| formula | system | theory | remark | total lanthanum spin population [electrons] | total oxygen spin population [electrons] | total zinc spin population [electrons] |
|---|---|---|---|---|---|---|
| hexagonal La2O3 | zinc-on-lanthanum substitution, defect charge +2, electron spin 3/2, point symmetry close to C_3v | PBEsol on HSE06 geometries | a lower, rearranged state exists; the ground state is unsure | -0.02 | 3.03 | -0.01 |